Calculated properties

Calculations on a C atom (bonded to 3 H and N; one of 4 alike) of intact adsorbed Mo(NtBu)2(NMe2)2 on clean Ru(0001) (0.63 nm⁻² coverage) with PBEsol ΔSCF on r2SCAN+rVV10 geometries (remark: not checked against measurements; partly dissociated, with a bond stretched by over 18%) yield a core-level C 1s binding-energy shift (relative to C bonded to 3 H and N in gaseous Mo(NtBu)2(NMe2)2, after adding the adsorbate-free surface's work function) of -0.46 eV.

With ωB97M-V//ωB97X-D3(BJ), we obtain for the gas-phase dissociation SbCl2(OiPr)⁻ → SbCl2⁻ + OiPr (remark: not checked against measurements; a ground state's spin is unsure) a dissociation energy (T = 0 K) of 2.77 eV.